Calculated properties

1. InGaZnO4 (R3m) with As on 11.1% of the Zn sites (1.4×10²¹ cm⁻³), crystal with Ga and Zn in separate layers, periodic array of neutral dopants, at the undoped r2SCAN lattice, site symmetry 1, no spin-orbit coupling: TASK on r²SCAN geometries (remark: not checked against measurements; another form is close in energy, and other methods may prefer it) energy shift upon doping of the lowest component of the split valence band maximum -0.302 eV, lowest-sublevel spectral weight of the split valence band edge E_v 13 %, shift of the second-lowest VBM sublevel (doped − undoped) -0.045 eV, second-lowest-sublevel spectral weight of the split valence band edge E_v 32 %, energy shift with doping of the third-lowest level split from the valence band edge 0.109 eV, spectral weight of level 3 (third-lowest in energy) of the split valence band edge 21 %
2. BCl3 on fluorinated bixbyite Y2O3(111) (9.3 F/nm²), coverage 0.52 per nm², intact: HSE06-D3//r²SCAN+rVV10 (remark: not checked against measurements; one of several forms of this termination) adsorption energy, negative when adsorption is favourable -2.89 eV
3. scission of Si3H8* into SiH3SiH2* and SiH3* on Si-terminated MoSi2 (112) in its tetragonal form, precovered with 1.8 C6H6 per nm², 1.65 nm² cell: RPBE//rev-vdW-DF2 (remark: an adsorbed state may be short-lived; only an estimate, as no saddle converged) reverse E_a relative to isolated adsorbed products 1.60 eV
4. InMe3 adsorbed on GaN(10-10), with one OH on each top Ga and one H on each top N, coverage 1.01 per nm², intact: r²SCAN+rVV10 (remark: at best metastable, as a reacted form is lower in r2SCAN+rVV10) net Bader charge of the adsorbate -0.03 e, change in vacuum level on adsorption 0.36 eV
5. TS for the homogeneous vapor-phase exchange of ligands that converts WBr5 and BCl3 into WBr4Cl and BBrCl2, doublet path, step 2 of 2: ωB97X-D3(BJ) abs(ν_imag) 122 1/cm, net Hirshfeld charge on the first reactant moiety 0.09 e, net spin population on the first reactant fragment 0.93
6. bare θ-TaN(0001), ending in Ta, ordered monolayer of the thiol C12H26S (R-SH → RS* + ½ H2, R = dodecyl), 4.48 molecules per nm², 1 per cell: rev-vdW-DF2 (remark: this kind of calculation missed its lab check; such tilts were far too large) chain tilt angle from the surface normal 40 °
7. H transfer to the surface (Si2H6* → SiH3SiH2* + H*) on the Si-terminated Mo3Si(110) slab with a preadsorbed F layer of 17.7 atoms nm⁻², 1.35 nm² cell: r²SCAN+rVV10//rev-vdW-DF2 (remark: the same calculation in rev-vdW-DF2 missed its lab check on clean surfaces' barriers; the surface itself rearranges; the layer rearranges into a higher form than its reference, and a lower one may exist; an adsorbed state may be short-lived) reverse E_a relative to isolated adsorbed products 0.93 eV
8. lone Rh adatom at a step of Ag(100) whose edge runs along a close-packed row: transition-state theory on PBEsol with r²SCAN+rVV10's prefactor (remark: the same calculation in r2SCAN+rVV10 missed its lab check on barriers; the adatom is metastable, as it's lower once it enters or rearranges the surface) per-path rate constant for adatom hopping on the terrace at 25 °C 1.5e-06 s⁻¹, per-path rate constant for adatom hopping on the terrace at 100 °C 0.0073 s⁻¹, per-path rate constant for adatom hopping on the terrace at 250 °C 120 s⁻¹, per-path rate constant for adatom hopping on the terrace at 400 °C 27000 s⁻¹
9. Ta2N (space group P-31m), S migration by the interstitial mechanism, at rest S takes a site of N and pushes that atom out: PBEsol on rescaled r²SCAN geometries (remark: not checked against measurements; the lowest interstitial has a host atom off its site, which may take a high barrier to reach; in the undisturbed crystal it would dissolve less, bind to vacancies more strongly and perhaps move faster; reaching this path from the most stable site may cost more) classical (001) in-plane migration barrier (no ZPE) 1.92 eV, energy barrier to diffusion parallel to the (001) plane with zero-point vibrational energy from r2SCAN 1.89 eV
10. Si(110), with one H on each top Si atom, then modified (added HF: 3.2 per nm²), recoil ejection of SiH2F from the surface, kick along the outward normal to the group SiH2F as a whole, which has 1 Si-Si bond to the surface and whose Si lies 0.95 Å below the highest atom, 1.25 nm² cell at 0 K: r²SCAN+rVV10 on r²SCAN geometries (remark: the same calculation in r2SCAN missed its lab check on differences between elements' cohesive energies) ΔE for removal of neutral SiH2F to infinity (all atoms frozen) 3.21 eV
11. NiO bulk (space group Fm-3m), etch reaction NiO(s) + 2 HCl(g) + TMEDA(g) → NiCl2(TMEDA)(g) + H2O(g) (TMEDA = tetramethylethylenediamine): rev-vdW-DF2//r²SCAN+rVV10 (remark: only r2SCAN+rVV10 has a lab check's verdict) ΔE_rxn per atom removed (overall reaction) -1.46 eV
12. CoSi2 (space group Fm-3m), added Pd atom, having taken the site of one Co, which it pushed off: RPBE + defect scattering theory (remark: not checked against measurements; less reliable, as a host atom has left its site) residual resistivity increase per at.% of defects, dilute limit 11.6 μΩ cm per at.%
13. [Ir(C2H3N3)(H2O)5]3+ (solvent: water), octahedral, singlet, ligand bound by 1 ring N, protonated at ring N; ligand, in any protonation state: 1,2,4-triazole: ωB97M-V/SMD//B3LYP-D4 with 12 explicit outer waters total IAO charge of the explicit outer hydration shell 0.87 e
14. a-InGaZnO4 model prepared by cooling at 3 K/ps, In atom (neighbours O at 2.05, 2.14, 2.15, 2.15 and 2.31 Å; nearest metal Zn at 2.97 Å; 2.11 Å from the defect) with the most spin in its sphere at an O vacancy with one H 2.5 Å away (charge 0; as H on metal; the missing O was bonded to 3 In; the metals nearest to the vacant site are In at 2.1 Å, In at 2.1 Å, In at 2.2 Å, Zn at 2.9 Å and Ga at 3.5 Å): LAK on r²SCAN geometries (remark: a learned potential made the glass; it may ionize in a larger cell; this form is never the stable one in HSE06) integrated s spin density within the atom's PAW sphere 0.037 electrons, p-orbital spin population in the atom's PAW sphere 0.037 electrons, local d spin magnetization in the PAW sphere 0.011 electrons
15. clean Al(111) surface, C atom (in C5H5Ru; bonded to H, 2 C and Ru; one of 5 alike) of the adsorbed product of the step RuCp2 → Ru(C5H5)* + C5H5*, coverage 0.91 per nm²: PBEsol ΔSCF on r²SCAN+rVV10 geometries (remark: not checked against measurements; the product may have lower forms) C 1s CLS (reference: C bonded to H, 2 C and Ru in RuCp2 gas, adsorbate-free surface WF added) -1.36 eV
16. vapor-phase abstraction reaction of Al(C2H5)3 with oxygen atoms producing Al(CH3CH)(C2H5)2 and OH: PBE0-D3(BJ)//ωB97X-D3(BJ) (remark: the same calculation in ωB97M-V missed its lab check on activation energies; the saddle lies below the separated products) TS enthalpy relative to isolated reactants (triplet surface, T = 298 K) -166.6 kJ mol⁻¹
17. gaseous ScH(acac)2, acac: acetylacetonate: ωB97X-D3(BJ) permanent dipole moment 3.79 D
18. monoclinic ZrO2 (space group P21/c), Cl on O's site next to Sc on Zr's site, charge +2, on the O site with 3 Zr at 2.05 to 2.16 Å, atom: Sc with 6 O at 2.00 to 2.34 Å and 1 Cl at 2.45 Å, part of the defect: HSE06 ΔSCF on r²SCAN geometries (remark: such values missed their lab check, which had only other elements) Sc 2p binding energy minus that of scandium substituting for zirconium in charge state -1 0.61 eV
19. wurtzite AlN with hafnium substituted on 6.25% of cation sites and a compensating cation-vacancy concentration of 2.08% of cation sites, (0001) film at +2% biaxial strain, one quasi-random Al44Hf3N48 cell, lowest unconstrained path found for polarization reversal in 48 formula units: r²SCAN+rVV10 (remark: not checked against measurements) ferroelectric switching energy barrier 70.2 meV per formula unit
20. rock-salt magnesium monoxide, H_i–Ti_Mg complex, charge -1, spin 1, about C3v symmetry, nucleus: O with 6 Mg at 2.09 to 2.12 Å, 3.61 Å from the atom with the most spin, mean of 3 alike: hybrid DFT (HSE06) principal component of A(¹⁷O) with the smallest absolute value 0.03 MHz, principal component of A(¹⁷O) with the second-largest magnitude 0.07 MHz, principal component of A(¹⁷O) with the largest absolute value -0.87 MHz, A_iso^core(¹⁷O) 0.07 MHz
21. an O vacancy near the interface of orthorhombic HfO2(100) on amorphous SiO2, 4.5 Å into the orthorhombic HfO2 from interface 2, at a site bonded to 3 Hf: TASK (remark: one site in one model; the same calculation in HSE06 missed its lab check) E_t − E_V (+2/+1, o-HfO2) 3.10 eV, E_t − E_V (+1/0, o-HfO2) 3.70 eV, E_t − E_V (0/-2, o-HfO2) 4.95 eV
22. elemental ruthenium (space group P63/mmc), Mg randomly substituted for Ru, 6.2 per 100 lattice sites, atoms at rest, averaged over directions: LDA + Kubo-Greenwood on PBEsol geometries ρ_0 37.2 uOhm cm, residual electrical resistivity normalized by defect concentration 6.0 μΩ cm per % of sites
23. 3C-SiC crystal (F-43m) with 3.0×10²¹ magnesium atoms per cubic centimeter incorporated on 6.25% of its silicon sites, periodic array of neutral dopants, at the undoped r2SCAN lattice, no spin-orbit coupling: DFT (r2SCAN) (remark: not checked against measurements; its carriers are neither clearly free nor bound) M_tot per dopant 2 Bohr magnetons, atom-resolved magnetic moment M(Mg) 0.06 Bohr magnetons, spin moment on the atoms adjacent to Mg 0.74 Bohr magnetons
24. molybdenum monophosphide (space group P-6m2), Ni diffusion via vacancies, on P's site, paired with a vacancy of P: DFT (r2SCAN) (remark: this method missed its lab check; an upper bound) activation energy of diffusion at a fixed vacancy concentration 1.86 eV